crystal	system	theory	remark	minimum He ion energy needed to transfer the threshold recoil energy [eV]	minimum Ne ion energy needed to transfer the threshold recoil energy [eV]	minimum Ar ion energy needed to transfer the threshold recoil energy [eV]	minimum Kr ion energy needed to transfer the threshold recoil energy [eV]	minimum Xe ion energy needed to transfer the threshold recoil energy [eV]	minimum incident electron energy to transfer the threshold recoil energy [keV]
initially adsorbate-free Cu(111) slab with Cl added at an areal density of 4.6 nm⁻²	recoil ejection of Cl from the surface, outermost surface Cl, 3-fold coordinated to Cu, kicked straight out along the normal, lateral cell area 0.66 nm², 0 K	r2SCAN molecular dynamics	this method missed its lab check on differences between elements' cohesive energies; from the kinematics of one elastic head-on hit from behind, so not a sputtering threshold	9.87	3.89	3.61	4.31	5.37	55.1
bare (100) face of Si with tilted dimers in p(2×2) periodicity	recoil ejection of Si from the surface, kick 25° from the outward normal at a random open azimuth to the Si atom, which has 3 Si-Si bonds to the surface and is outermost, 1.18 nm² cell at 0 K	r2SCAN molecular dynamics	this method missed its lab check on differences between elements' cohesive energies; from the kinematics of one elastic head-on hit from behind, so not a sputtering threshold	21.3	9.56	9.60	12.4	16.0	108
(100)-oriented Si0.5Ge0.5 (2×1 surface reconstruction, termination of 1 Cl/dimer atom)	recoil ejection of Cl from the surface, Cl recoil perpendicular to and away from the surface, site 0.11 Å below the outermost atom, 1 Cl–Si surface bond, cell area 1.22 nm², 0 K	r2SCAN molecular dynamics	not checked against measurements; from the kinematics of one elastic head-on hit from behind, so not a sputtering threshold	14.1	5.56	5.16	6.15	7.68	77.2
fluorinated monoclinic HfO2(001), with 7.6 bridging F per nm²	recoil ejection of Hf from the surface, kick along the outward normal to the Hf atom, which has 4 Hf-O and 2 Hf-F bonds to the surface and lies 1.13 Å below the highest atom, 1.06 nm² cell at 0 K	r2SCAN molecular dynamics	not checked against measurements; may be off, as the trajectory didn't conserve energy well; it probably has to squeeze past another atom; from the kinematics of one elastic head-on hit from behind, so not a sputtering threshold	197	46.3	28.3	19.4	17.3	780
WS2 in the monolayer limit	recoil ejection of S from the surface, outermost surface S, 3-fold coordinated to W, kicked straight out along the normal, lateral cell area 1.39 nm², 0 K	r2SCAN molecular dynamics	not checked against measurements; from the kinematics of one elastic head-on hit from behind, so not a sputtering threshold	16.3	6.80	6.52	8.05	10.2	86.8
initially bare TiN(100), then modified (N replaced by 3 Cl: 1.4 per nm²)	recoil ejection of Cl from the surface, momentum imparted along the outward normal to the topmost atom, Cl, held to the surface by 1 Cl-Ti bond, 0.71 nm² surface cell at 0 K	r2SCAN molecular dynamics	not checked against measurements; the fragment may still share charge with the slab where its flight was stopped; from the kinematics of one elastic head-on hit from behind, so not a sputtering threshold	11.4	4.51	4.19	4.99	6.23	63.5
fluorinated monoclinic ZrO2(001), with 7.5 bridging F per nm²	recoil ejection of O from the surface, kick along the outward normal to the O atom, which has 2 O-Zr bonds to the surface and lies 0.22 Å below the highest atom, 1.07 nm² cell at 0 K	r2SCAN molecular dynamics	not checked against measurements; from the kinematics of one elastic head-on hit from behind, so not a sputtering threshold	15.7	10.2	12.3	18.7	26.0	68.8
clean Au(111)	recoil ejection of Au from the surface, kick along the outward normal to the Au atom, which has 9 Au-Au bonds to the surface and is outermost, 0.87 nm² cell at 0 K	r2SCAN molecular dynamics	this method missed its lab check on differences between elements' cohesive energies; from the kinematics of one elastic head-on hit from behind, so not a sputtering threshold	56.3	13.0	7.84	5.25	4.58	304
rearranged form of α-cristobalite SiO2(101) with NH2	recoil ejection of H from the surface, momentum imparted along the outward normal to the topmost atom, H, held to the surface by 1 H-N bond, 1.63 nm² surface cell at 0 K	r2SCAN molecular dynamics	not checked against measurements; from the kinematics of one elastic head-on hit from behind, so not a sputtering threshold	8.29	29.4	55.5	113	176	2.44
initially adsorbate-free W(110) slab with Cl added at an areal density of 7.1 nm⁻²	recoil ejection of Cl from the surface, outermost surface Cl, 3-fold coordinated to W, kicked straight out along the normal, lateral cell area 0.85 nm², 0 K	r2SCAN molecular dynamics	this method missed its lab check on differences between elements' cohesive energies; the fragment may still share charge with the slab where its flight was stopped; from the kinematics of one elastic head-on hit from behind, so not a sputtering threshold	11.4	4.49	4.17	4.97	6.21	63.2
initially adsorbate-free Ru(0001) slab with Cl added at an areal density of 5.3 nm⁻²	recoil ejection of Cl from the surface, outermost surface Cl, 3-fold coordinated to Ru, kicked straight out along the normal, lateral cell area 0.76 nm², 0 K	r2SCAN molecular dynamics	this method missed its lab check on differences between elements' cohesive energies; from the kinematics of one elastic head-on hit from behind, so not a sputtering threshold	10.9	4.28	3.97	4.74	5.91	60.4
clean TiC(100)	recoil ejection of C from the surface, outermost surface C, 5-fold coordinated to Ti, kicked straight out along the normal, lateral cell area 0.75 nm², 0 K	r2SCAN molecular dynamics	not checked against measurements; from the kinematics of one elastic head-on hit from behind, so not a sputtering threshold	12.4	9.97	13.1	21.3	30.4	48.8
β-Si3N4(0001) with 6.0 Si-H and 6.0 NH per nm²	recoil ejection of H from the surface, momentum imparted along the outward normal to the topmost atom, H, held to the surface by 1 H-Si bond, 1.50 nm² surface cell at 0 K	r2SCAN molecular dynamics	not checked against measurements; from the kinematics of one elastic head-on hit from behind, so not a sputtering threshold	6.57	23.3	44.0	89.8	140	1.94
clean GaAs(110)	recoil ejection of As from the surface, outermost surface As, 3-fold coordinated to Ga, kicked straight out along the normal, lateral cell area 1.35 nm², 0 K	r2SCAN molecular dynamics	not checked against measurements; from the kinematics of one elastic head-on hit from behind, so not a sputtering threshold	40.0	11.5	8.50	7.73	8.33	217
fluorinated α-Al2O3(0001), with 5.1 terminal F and 5.1 bridging F per nm²	recoil ejection of F from the surface, momentum imparted along the outward normal to the topmost atom, F, held to the surface by 1 F-Al bond, 1.37 nm² surface cell at 0 K	r2SCAN molecular dynamics	not checked against measurements; from the kinematics of one elastic head-on hit from behind, so not a sputtering threshold	13.9	8.02	9.17	13.3	18.1	65.2
monolayer of WSe2	recoil ejection of Se from the surface, kick 25° from the outward normal at a random open azimuth to the Se atom, which has 3 Se-W bonds to the surface and is outermost, 1.51 nm² cell at 0 K	r2SCAN molecular dynamics	not checked against measurements; from the kinematics of one elastic head-on hit from behind, so not a sputtering threshold	34.3	9.72	7.06	6.31	6.72	191